DFT results

Formula	Method	Remark	Shortest Ti–Si bond length between adsorbate and surface [angstrom]	Shortest C–Ti bond length between adsorbate and surface [angstrom]	Shortest H–Ti bond length between adsorbate and surface [angstrom]	Longest Ti-C bond length in the adsorbate [angstrom]	Longest C–C bond in the adsorbed species [angstrom]
TiCp2 adsorbed on Si-terminated C49-TiSi2(021) (axes a < c < b)	rev-vdW-DF2	the surface itself rearranges	2.56	2.66	2.08	2.40	1.43